DFT (PBE) gives Sn_Al (next to 9 Al and 3 Ti) in TiMoAl10 [R-3] (1 in 40) an electronic density of states near the Fermi level (within about 0.4 eV) of 0.384 states/eV per atom.

DFT (PBEsol) gives L21 MnFe2Al (remark: not the ground state) an electronic density of states near the Fermi level (within about 0.4 eV) of 0.853 states/eV per atom, a spin polarization near the Fermi level of 73.92 % and a maximum local spin moment of 2.113 μ_B.